Calculated properties

Task: estimate the LDA result for BaO:Mg (rock salt, 2 Mg_Ba in 16 f.u.) (unstressed Cm phase, single quasi-random configuration, pseudocubic frame with a ≤ b ≤ c) (remark: not checked against measurements; the cell is polar, so this may be a frozen ferroelectric's response; includes local shifts around the defects).
Answer: ionic polarization from formal charges 21.9 μC/cm²

Task: estimate the r²SCAN+rVV10 on r²SCAN geometries result for one impact of a neutral 50 eV Ar atom on half-monolayer O on Mo(110), (2×1) structure with O in threefold-coordinated hollow sites (incident at 55° from the normal, on a line that passes 1.28 Å from O 1.1 Å above the top and 1.56 Å from Mo at the top, slab at 0 K, at the moment of the greatest force on the projectile) (remark: not checked against measurements; one trajectory, not a mean).
Answer: potential energy (relative to the slab at rest and the projectile far away) 11.61 eV

Q: What does PW6B95-D3(BJ)//ωB97X-D3(BJ) give for the gas-phase proton-transfer reaction SiBr3I + HI → SiBr2I2 + HBr?
A: The reaction enthalpy at 298 K is 8.6 kJ/mol.

Task: estimate the r2SCAN result for niobium diffusing by the vacancy mechanism in cubic IrAl in Pm-3m, No. 221 (replacing iridium, with an iridium-site vacancy as its partner) (remark: this method missed its lab check; the ideal crystal is unstable in this method; an upper bound).
Answer: activation energy of diffusion at a fixed vacancy concentration 5.04 eV

Task: estimate the r²SCAN on HSE06 geometries result for a boron-on-aluminum substitution paired with a calcium-on-aluminum substitution in AlN (charge 0, spin 1/2, about Cs symmetry, nucleus: N with 1 B at 1.44 Å, 2 Al at 1.89 Å and 1 Ca at 2.25 Å, 3.36 Å from the atom with the most spin) (remark: in a test radical the isotropic part was over 25% off the all-electron value).
Answer: isotropic ¹⁴N hyperfine coupling a 1.92 MHz and axial ¹⁴N hyperfine coupling b (A∥ = a + 2b) 1.67 MHz

Q: What does rev-vdW-DF2 give for *HCOOH → *HCOO + *H on CO*-precovered Ru(0001), 5.9 CO* nm⁻² (cell cross-section 1.02 nm^2) (remark: not checked against measurements)?
A: The reaction energy (each species adsorbed separately) is -0.90 eV.

Task: estimate the r²SCAN with a full core hole result for the mean spectrum of 64 random O atoms in amorphous indium gallium zinc oxide with an atomic ratio of In:Ga:Zn = 2:1:1 (without defects, with a broadening of 1 eV, energy calibration based on the measured peak position of ZnO) (remark: not checked against measurements; a learned potential made the glass).
Answer: peak cross-section of the O K-edge absorption (1st of 2 peaks) 0.92 Mb and peak cross-section of the O K-edge absorption (2nd of 2 peaks) 0.76 Mb

Task: estimate the PBEsol ΔSCF on r²SCAN+rVV10 geometries result for a Pt atom (in C8H12Pt; bonded to 3 C, and to N of the surface) of reacted Pt(MeCp)Me3 (split into C9H15Pt (on N and Si) and H (on N)) on clean β-Si3N4(0001) surface (adsorption density 0.67 nm⁻²) (remark: its lab check passed, but had no case like this; the surface is metastable, as it has a lower form; its calibration, in a metal, may not carry over; other products may be lower; less sure for a transition metal in a compound).
Answer: core-level Pt 4f7/2 binding energy (from the vacuum level of the adsorbate-free surface, calibrated to one measured line) 78.62 eV

Task: estimate the r²SCAN+rVV10 result for the reaction OH* + EtSH → SEt* + H2O (surface group's replacement) on OH-covered a-InGaZnO4 with 6.9 OH sites per nm² (slab area 1.16 nm² per cell) (remark: one patch of a glass that a learned potential made).
Answer: H-O distance at the transition state (a bond that the reaction forms) 1.22 Å, Ga-S distance at the transition state (a bond that the reaction forms) 2.53 Å, S-H distance at the transition state (a bond that the reaction breaks) 1.64 Å, Ga-O distance at the transition state (a bond that the reaction breaks) 1.86 Å and lower bound on the transition state's imaginary frequency 585 cm-1

Task: estimate the ωB97X-D3(BJ) result for gaseous Ni(C2H5)Cl.
Answer: dipole moment 5.79 D

Q: What does r²SCAN on r²SCAN+rVV10 geometries give for intact adsorbed Ti(OiPr)4 on bare Cu(111) slab (adsorption density 0.67 nm⁻²)?
A: The work function with the adsorbate is 3.05 eV.

Task: estimate the HISS result for an O vacancy in amorphous In-Nb oxide (In:Nb = 5:1) (remark: a learned potential made the glass; not checked against measurements; single trapped electrons weren't searched, and may be lower in hybrids; at some sites another trap is over 1 eV lower).
Answer: standard deviation over sites of the transition level (+2/0, with both charges kept at one site) 0.33 eV

Task: estimate the r²SCAN ΔSCF on r²SCAN+rVV10 geometries result for a surface O atom (bonded to Si, and to Si of the adsorbate; 0.1 Å below the adsorbate-free surface's top heavy atom; one of 2 alike) beside the adsorbed product of the step O-H* + O-SiCl3* → (O)2SiCl2* + HCl (earlier: SiCl4 binds at O-H and loses Cl as HCl) on (101) face of alpha-cristobalite SiO2 carrying 4.9 hydroxyls per square nanometre as single silanols (adsorption density 0.61 nm⁻²) (remark: its lab check passed, but had no case like this; the product may have lower forms).
Answer: core-level O 1s binding energy (from the vacuum level of the adsorbate-free surface, calibrated to one measured line) 538.56 eV, core-level O 1s binding-energy shift (relative to the substrate's own line) 0.59 eV, initial-state part of the O 1s shift (relative to the substrate's own line) 0.63 eV and final-state (screening) part of the O 1s shift (relative to the substrate's own line) -0.04 eV

Q: What does ωB97M-V with measured sublimation enthalpies and rev-vdW-DF2's formation energy of the solid give for the reaction Sc(Me-amd)Cp2(g) + SiH3Cl(g) → ScSi(s) + 5/2 CpH(g) + 3/2 HCN(g) + 9/4 H2(g) + 1/4 N2(g) + HCl(g) (Me-amd: N,N'-dimethylacetamidinate) (remark: this method missed its lab check)?
A: The reaction enthalpy at 298 K is 5.94 eV.

Q: What does r2SCAN give for an O atom (bonded to 2 Ga and 1 Zn; 3.10 Å from the defect) (the lower in shift of 2 such) at an O vacancy (charge 0; the missing O was bonded to 1 Ga and 3 Zn; nearest metals Zn at 1.4 Å, Zn at 1.8 Å, Zn at 2.1 Å, Ga at 2.2 Å and Ga at 3.5 Å) in amorphous Ga-Zn oxide (Ga:Zn = 1:1) (remark: not checked against measurements; a learned potential made the glass; with the core hole its sign may differ)?
A: The initial-state O 1s binding-energy shift (relative to its element's mean in the defect-free film) is -0.20 eV and the initial-state O 1s binding-energy shift (relative to the same atom without the defect) is -0.07 eV.

Q: What does PBEsol ΔSCF on r²SCAN geometries give for a Ti atom (bonded to 5 N at 2.02 to 2.19 Å and 1 Cl at 2.54 Å; bonded to the added Cl; in the electrode's outer plane) at Cl on O's site (2.3 Å into the monoclinic ZrO2(010) from the electrode's outer plane) in a stack of monoclinic ZrO2(010) between TiN(001) electrodes (remark: atoms' shifts narrowly missed their lab check; one small model of the interface; the stack has a lower, rebuilt form; includes a wider rearrangement of the stack; the stack's own moments are left out)?
A: The core-level Ti 2p3/2 binding energy (from the Fermi level, calibrated to one measured line) is 455.39 eV, the core-level Ti 2p binding-energy shift (relative to the mean line inside the electrode without the defect) is -0.16 eV, the initial-state part of the Ti 2p shift (relative to the mean line inside the electrode without the defect) is -0.15 eV and the final-state (screening) part of the Ti 2p shift (relative to the mean line inside the electrode without the defect) is -0.01 eV.